With r2SCAN meta-GGA, we obtain for LuRu3Si2 (P6/mmm) (no spin) a heat of formation of -0.6 eV per atom. With r2SCAN meta-GGA, we obtain for Li2ZrV2O5 (#12) a heat of formation of -2.7 eV per atom. With r²SCAN+rVV10, we obtain for AcSn2Br7 (Cmc21) a heat of formation of -1.4 eV per atom. With r2SCAN meta-GGA, we obtain for K2MgSi2O6 (I-42m) a heat of formation of -2.8 eV per atom. Calculations on BeBON (#160) with r2SCAN meta-GGA yield a heat of formation of -2.0 eV per atom. Calculations on AgZnNbSe4 (#111) with r²SCAN+rVV10 yield a heat of formation of -0.5 eV per atom. With r²SCAN+U, we obtain for K3U4O13 (#63) a heat of formation of -3.0 eV per atom. Calculations on CuCl2 (copper(II) chloride) (#29) with r²SCAN+rVV10 yield a heat of formation of -0.8 eV per atom. In the lab, CuCl2 (C2/m) shows a formation enthalpy of -220.1 kJ/mol (298 K). Calculations on ScFeH4 (#123) with r2SCAN meta-GGA yield a heat of formation of -0.3 eV per atom. With GGA-PBE, we obtain for BaMgSi (#129) a heat of formation of -0.4 eV per atom. With r2SCAN meta-GGA, we obtain for Y2O2(CN2) (yttrium oxycyanamide) (#164) a heat of formation of -2.4 eV per atom. Calculations on CeLuNp2O6 (P1) with r2SCAN meta-GGA yield a heat of formation of -3.5 eV per atom.